Q: What does ωB97M-V/SMD//B3LYP-D4 give for the reaction in water of the HF2⁻ anion with the silicon nitride model compound Si(NH2)2(OH)-NHSiH3 to break the Si–N bond (associative pathway, 3 additional explicit waters, etchant concentration 1 mol/L) (remark: this method missed its lab check; probably overstates the barrier, as another protonated group would leave first; ωB97M-V's Si-N barriers are far below those from measured etch rates)?
A: The Gibbs energy barrier at 25 °C (largest rise from the reactants or any minimum reached first) is 81.9 kJ/mol, the log10 of the Eyring rate per bond in s⁻¹ (25 °C, 1 mol/L of etchant) is -1.6 and the log10 of the second-order Eyring rate constant per bond in L mol⁻¹ s⁻¹ (25 °C, dilute limit) is 4.4.

Task: estimate the r2SCAN-D4/SMD//B3LYP-D4 result for the solution-phase oxidation by HO2⁻ of the Si–Si linkage in Si(SiH3)2(OH)–SiH3 (a cluster mimicking silicon, with water as solvent) (stepwise oxidation mechanism, 3 additional explicit waters, etchant concentration 1 mol/L) (remark: this method missed its lab check).
Answer: Gibbs energy barrier at 25 °C (largest rise from the reactants or any minimum reached first) 37.4 kJ/mol and log10 of the Eyring rate per bond in s⁻¹ (25 °C, 1 mol/L of etchant) 6.2

Q: What does DLPNO-CCSD(T)/CBS//B3LYP-D4 plus ωB97M-V/SMD solvation give for Si-O bond breaking by F⁻(aq) in SiO2 modeled as a Si(OH)F2-OSiH3 cluster (2 additional explicit H₂O, etchant at 1 mol L⁻¹, alternative pathway (associative) rather than the lowest found) (remark: this method missed its lab check)?
A: The Gibbs energy barrier at 25 °C (largest rise from the reactants or any minimum reached first) is 87.7 kJ/mol.

Q: What does ωB97M-V/SMD//B3LYP-D4 give for the aqueous cleavage of the Si-H bond of Si-H at a corner of a ten-atom cage cut from silicon and capped with H, as on a (111) face (a cluster model of silicon) by OH⁻ (3 further explicit waters, etchant at 1 mol/L, associative path) (remark: this method missed its lab check)?
A: The Gibbs energy barrier at 25 °C (largest rise from the reactants or any minimum reached first) is 98.5 kJ/mol, the log10 of the Eyring rate per bond in s⁻¹ (25 °C, 1 mol/L of etchant) is -4.5 and the log10 of the second-order Eyring rate constant per bond in L mol⁻¹ s⁻¹ (25 °C, dilute limit) is -4.5.

Task: estimate the ωB97M-V/SMD//B3LYP-D4 result for the aqueous cleavage of the Si-N bond of Si(NH2)3-N(SiH3)2 (a cluster model of silicon nitride) by OH⁻ (3 further explicit waters, etchant at 1 mol/L, associative path) (remark: this method missed its lab check; ωB97M-V's Si-N barriers are far below those from measured etch rates).
Answer: Gibbs energy barrier at 25 °C (largest rise from the reactants or any minimum reached first) 60.8 kJ/mol, log10 of the Eyring rate per bond in s⁻¹ (25 °C, 1 mol/L of etchant) 2.1 and log10 of the second-order Eyring rate constant per bond in L mol⁻¹ s⁻¹ (25 °C, dilute limit) 2.1

Q: What does LC-ωPBE-D3(BJ)/SMD//B3LYP-D4 give for the aqueous oxidation of the Si-H bond of Si(SiH3)(NH2)(OH)-H (a cluster model of silicon with nitrogen) by HO2⁻ (stepwise oxidation mechanism, 3 additional explicit waters, etchant concentration 1 mol/L) (remark: this method missed its lab check; probably overstates the barrier, as another protonated group would leave first)?
A: The Gibbs energy barrier at 25 °C (largest rise from the reactants or any minimum reached first, even off the path) is 77.2 kJ/mol and the log10 of the Eyring rate per bond in s⁻¹ (25 °C, 1 mol/L of etchant) is -0.7.

Task: estimate the LC-ωPBE-D3(BJ)/SMD//B3LYP-D4 result for the aqueous cleavage of the Si-O bond of Si(OH)-O at a corner of the prism Si6O9, on the edge between its two triangles, whose other corners bear H (a cluster model of SiO2) by H3PO4 (associative pathway, 3 additional explicit waters, etchant concentration 1 mol/L) (remark: this method missed its lab check).
Answer: Gibbs energy barrier at 25 °C (largest rise from the reactants or any minimum reached first) 82.3 kJ/mol and log10 of the Eyring rate per bond in s⁻¹ (25 °C, 1 mol/L of etchant) -1.6

Q: What does ωB97M-V/SMD//B3LYP-D4 give for HCl-induced splitting of Sc(OH)2(H2O)-NHSc(OH)2(H2O) (ScN model cluster) at its Sc–N bond under aqueous conditions (route starting with metal binding of the new group, in 1 M pre-associated etchant with 3 extra explicit solvent waters) (remark: this method missed its lab check; the metal has fewer neighbors than in many solids, so may react far more easily than its film; the metal may hold too few waters; ωB97M-V's barriers on metals are below measured ones; forms with a further bridge, which can be much lower, were left out)?
A: The Gibbs energy barrier at 25 °C (largest rise from the reactants or any minimum reached first) is 66.1 kJ/mol and the log10 of the Eyring rate per bond in s⁻¹ (25 °C, 1 mol/L of preassociated etchant) is 1.2.